Computed values

HISS gives O-deficient site (V_O) with added H close to the a-ZrO2/a-Al2O3 interface (a-ZrO2 side of interface 1, d = 5.4 Å) (remark: one site in one model; a metastable level in HSE06; the glass itself may hold the carrier; includes a wider rearrangement of the stack; its depth differs with its charge; the same calculation in HSE06 missed its lab check) a Fermi level above the amorphous ZrO2 VBM at which charge states +1 and 0 have equal formation energy of 5.09 eV and a Fermi level above the amorphous ZrO2 VBM at which charge states 0 and -1 have equal formation energy of 4.94 eV. r2SCAN gives missing O atom with 2 H atoms added, near the boundary of amorphous ZrO2 on amorphous SiO2 (a-ZrO2 side of interface 1, d = 1.2 Å) (remark: one site in one model; the passivant doesn't stay bonded at the defect; the defect moves or rebonds away from this site; a nearby site is lower; a lower state of another sort isn't counted; the same calculation in HSE06 missed its lab check) a Fermi level above the amorphous ZrO2 VBM at which charge states +4 and +2 have equal formation energy of 2.07 eV.